Simulation summary

compound  space group  system  functional  remark  formation energy [eV]
Zr2VAl3  R-3m  neutral Al vacancy, 24-atom cell, from the pure elements  PET-OMat-S (machine-learned potential)  -  2.63
AlGa5P3As3  P3m1  neutral H interstitial, 36-atom cell, chemical potentials of the pure elements  r²SCAN  -  2.20
HfAuAl intermetallic  P31m  neutral Hf monovacancy, 27-atom cell, chemical potentials of the pure elements  r²SCAN  -  2.53
Y2ZnIn intermetallic  Fm-3m  neutral H interstitial, 32-atom cell, chemical potentials of the pure elements  PET-OMat-S (machine-learned potential)  -  0.02
NbZrCN  P3m1  neutral Zr monovacancy, 36-atom cell, chemical potentials of the pure elements  PET-MAD-S 1.6 (machine-learned potential)  -  4.80
In3Al5N6P2  P3m1  neutral Al-on-In antisite (site 2 of 3), 64-atom cell, from the pure elements  r²SCAN  -  -2.83
rock-salt yttrium monophosphide  Fm-3m  neutral Y interstitial, Y-rich case, periodic cell with 32 atoms  MS1  doubtful: it includes the strain energy of another functional's geometry  4.36
In3Ga5P8 (indium gallium phosphide)  Cm  neutral P-on-Ga antisite defect (site 2 of 5), 48-atom cell, chemical potentials of the pure elements  HSE06  doubtful: it includes the strain energy of another functional's geometry  3.15
tantalum monophosphide (TaP)  I41md  neutral N interstitial, P-rich case, periodic cell with 36 atoms  HSE06  doubtful: it includes the strain energy of another functional's geometry  1.92
GaAl6P2As5  Imm2  neutral Al vacancy (site 1 of 6), 28-atom cell, from the pure elements  r²SCAN  doubtful: the cell, or its vacuum, may be too small for this result  3.98
Ga5AlN6  C222  neutral N vacancy (next to 4 Ga), 24-atom cell, from the pure elements  r²SCAN  -  4.02
Cs4AuBr3  Cmmm  neutral Br vacancy (site 2 of 2), 32-atom cell, from the pure elements  r2SCAN+D3(BJ)-ATM  -  4.50
Li2InGaTe4 (lithium indium gallium telluride)  I-4  neutral Li-on-In antisite defect, 40-atom cell, chemical potentials of the pure elements  LDA  doubtful: it includes the strain energy of another functional's geometry  1.25
ScCu8Sn3 intermetallic  P3m1  neutral Cu-on-Sn antisite defect (next to 12 Cu, 1 Sc and 3 Sn), 36-atom cell, chemical potentials of the pure elements  PBEsol  -  -0.15
La4SbP2Se  P2/m  neutral Sb-on-Se antisite defect, 32-atom cell, chemical potentials of the pure elements  PET-OMAD-S (machine-learned potential)  -  1.99
MgCu5 intermetallic  R32  neutral Cu monovacancy (next to 10 Cu and 2 Mg), Mg-rich case, periodic cell with 24 atoms  HSE06  doubtful: it includes the strain energy of another functional's geometry  0.96
ScSeCl  -  neutral Cl-on-Se antisite in a sheet, 36-atom cell, from the pure elements  MS-PBEl  doubtful: it includes the strain energy of another functional's geometry  0.29
MgHfNi4 intermetallic  F-43m  neutral Hf monovacancy, 24-atom cell, chemical potentials of the pure elements  mBEEF  doubtful: it includes the strain energy of another functional's geometry  2.98
MnCoGe (manganese cobalt germanide)  P31m  neutral Ge monovacancy (next to 6 Co and 3 Mn), 27-atom cell, chemical potentials of the pure elements  PBEsol  -  2.28
Ge8SiC  Imm2  neutral Ge monovacancy (site 7 of 8), 50-atom cell, chemical potentials of the pure elements  PET-OMAD-S (machine-learned potential)  -  1.39
barium metaniobate (BaNb2O6)  C2/m  neutral Ba interstitial, 27-atom cell, chemical potentials of the pure elements  PBEsol  -  0.17
Hf5IrNi2  Fmmm  neutral Hf vacancy (15-fold site), 32-atom cell, from the pure elements  LDA  doubtful: it includes the strain energy of another functional's geometry  3.48
Rh2Cu5 intermetallic  P-1  neutral Rh monovacancy, Cu-rich case, periodic cell with 28 atoms  PBEsol  -  1.28
Sr2IrCu3Ga4 intermetallic  P-4m2  neutral Cu monovacancy (4-fold site), 30-atom cell, chemical potentials of the pure elements  PET-OMAD-S (machine-learned potential)  -  0.40
AlGa3P3Sb  Pmm2  neutral Ga monovacancy (site 1 of 3), 32-atom cell, chemical potentials of the pure elements  HSE06  doubtful: it includes the strain energy of another functional's geometry  3.09
Hf4C2SiGe  P-6m2  neutral Hf vacancy (site 2 of 2), 32-atom cell, from the pure elements  WC  doubtful: it includes the strain energy of another functional's geometry  4.81
MnPd14Ag intermetallic  P4/mmm  neutral Pd monovacancy (site 1 of 5), 32-atom cell, chemical potentials of the pure elements  PBEsol  -  1.51
TiNb2WAl12 intermetallic  Cmm2  neutral Nb monovacancy (site 1 of 2), 48-atom cell, chemical potentials of the pure elements  r²SCAN  -  2.81
HgCd5S3Se3  Cm  neutral Hg-on-Cd antisite defect (site 2 of 5), 36-atom cell, chemical potentials of the pure elements  MACE-MPA-0+D3(BJ) (machine-learned potential)  -  0.92
Hf5Ta2C7 (hafnium tantalum carbide)  P-1  neutral Ta-on-Hf antisite defect (site 2 of 3), 28-atom cell, chemical potentials of the pure elements  optB88-vdW  doubtful: it includes the strain energy of another functional's geometry  0.78
Mg2CdZn2Se5  P1  neutral Se vacancy (next to 4 Mg), 30-atom cell, from the pure elements  rVV10  doubtful: it includes the strain energy of another functional's geometry  3.58
YMn2Al5  I4/mmm  neutral Mn vacancy, 32-atom cell, from the pure elements  PBEsol  -  1.27